Simulation summary

BiSbSe2Te [R3m], sheet, 1 layer | r2SCAN+D4 | m_e*: 0.11 mₑ
ordered Sn0.5Ge0.5Se2 [#1] | GGA-PBEsol | m_e*: 0.46 mₑ
Ag2HfS8Sc2Zr [#12] | GGA-PBEsol | m_e*: 0.22 mₑ
ordered In0.75Ga0.25Se [#8] | r2SCAN+D3(BJ) | m_e*: 0.13 mₑ
I6Mg2Mn [#162] | HISS | m_e*: 0.64 mₑ
BiAs3Se6 [P21/m] | LDA | m_e*: 0.14 mₑ
F6Mn2Sn [#162] | r²SCAN | m_e*: 0.63 mₑ
ordered FeSi0.875Ge0.125 [#146] | r²SCAN (remark: doubtful) | m_e*: 3.36 mₑ
Bi5SSbTe8 [#8] | r2SCAN+D4 | m_e*: 0.16 mₑ
PSYZn [#166], sheet, 2 layers | HISS | m_e*: 0.28 mₑ
GaGeSe [R-3m] | HISS | m_e*: 0.13 mₑ
CF2N2Sr2 [#164] | r2SCAN+D4 | m_e*: 0.61 mₑ